Al$_{2}$O$_{3}$ (space group C2/m, no. 12), In hopping between interstitial positions, θ-phase, singly positive
functional: DFT (r2SCAN)
migration barrier (along [0 1 0]): 1.03 eV
upper bound on the migration barrier (within the (1 0 0) plane): 2.71 eV
upper bound on the migration barrier (in all three dimensions): 2.80 eV

ZnS, Pd hopping between interstitial positions, zinc-blende, net charge 0
functional: DFT (r2SCAN)
remark: this method missed its lab check
migration barrier (in all three dimensions): 0.38 eV

GaAs, Be hopping between interstitial positions, zinc-blende, doubly positive
functional: RPA+ on HSE06's orbitals
migration barrier (in all three dimensions): 0.76 eV

SmPm$_{3}$O$_{6}$ (space group R$\bar{3}$, no. 148), O vacancy hopping, ion charge: -2, path: the easiest
functional: HSE06 on a learned potential's paths
migration barrier: 0.97 eV